Simulation summary

A surface Mo atom (bonded to 10 Mo, and to C and O of the adsorbate; 0.1 Å above the adsorbate-free surface's top heavy atom) beside intact adsorbed EtCOOH on bare Mo(110) (coverage 0.89 per nm²) was studied in r2SCAN on r2SCAN+rVV10 geometries, where its Bader charge of Mo (ground state) equals 0.29 e and its Bader charge of Mo (with the core hole, counting its charge) equals -0.16 e.